DFT results

alpha-Si3N4, point defect Y_Si, Wyckoff 6c, CN = 4 (N), d_avg = 1.74 Å by DFT (r2SCAN) => shortest Y–N bond length, q = +2 2.20 angstrom, displacement of Y from the lattice site in charge state +2 2.09 angstrom, shortest Y–N bond length, q = 0 2.21 angstrom, displacement of Y from the lattice site in charge state 0 2.01 angstrom, shortest Y–N bond length, q = -1 2.09 angstrom, displacement of Y from the lattice site in charge state -1 0.19 angstrom